At the r2SCAN+rVV10 and r2SCAN level, SiP2Se6 (space group R3) shows a single-crystal elastic constant C11 of 87.8 GPa, a single-crystal elastic constant C12 of 24.1 GPa, a single-crystal elastic constant C13 of 1.2 GPa, a single-crystal elastic constant C33 of 33.4 GPa, a single-crystal elastic constant C44 of 6.8 GPa and a single-crystal elastic constant C14 of -0.8 GPa.
According to r2SCAN+rVV10 and r2SCAN, trigonal SrBr2·6H2O (space group P321) has a single-crystal elastic constant C11 of 41.0 GPa, a single-crystal elastic constant C12 of 25.4 GPa, a single-crystal elastic constant C13 of 13.2 GPa, a single-crystal elastic constant C33 of 32.6 GPa, a single-crystal elastic constant C44 of 10.4 GPa and a single-crystal elastic constant C14 of -0.7 GPa.